{"compound": "cerium-doped Hf0.5Zr0.5O2, monoclinic P21/c polymorph, 6.25% cation-site doping", "system": "Hf15Zr15Ce2O64 SQS supercell, one configuration, matched to the polar phase's (111) plane at +2% biaxial strain, own lowest-energy orientation", "method": "r2SCAN+rVV10", "average QTAIM atomic charge of Ce [e]": 2.41, "average QTAIM atomic charge of Hf [e]": 2.72, "average QTAIM atomic charge of Zr [e]": 2.68, "average QTAIM atomic charge of O [e]": -1.34}
{"compound": "Ce-alloyed polar Pca2₁ HfO2 with Ce on 6.25% of cation sites", "system": "(111) thin film under +1% biaxial strain, one quasirandom Hf30Ce2O64 supercell", "method": "r2SCAN+rVV10", "average QTAIM atomic charge of Ce [e]": 2.41, "average QTAIM atomic charge of Hf [e]": 2.73, "average QTAIM atomic charge of O [e]": -1.36}
{"compound": "antipolar ZrO2 (orthorhombic, Pbca, No. 61) with an overall Ce cation-site occupancy of 6.25% and dopants filling consecutive cation planes in sequence parallel to the polar phase's ac plane", "system": "unstrained Zr30Ce2O64 supercell", "method": "r2SCAN+rVV10", "average QTAIM atomic charge of Ce [e]": 2.41, "average QTAIM atomic charge of Zr [e]": 2.69, "average QTAIM atomic charge of O [e]": -1.34}